Crystal, System, Method, Remark, (+2/+1) charge transition level above the VBM of amorphous InGaZnO4 [eV]
an O vacancy with added NH near the interface of amorphous SiO2 on amorphous InGaZnO4, 2.2 Å into the amorphous InGaZnO4 from interface 1, r2SCAN, one site in one model; a metastable level in HSE06; the glass itself may hold the carrier; includes a wider rearrangement of the stack; the same calculation in HSE06 missed its lab check, 0.79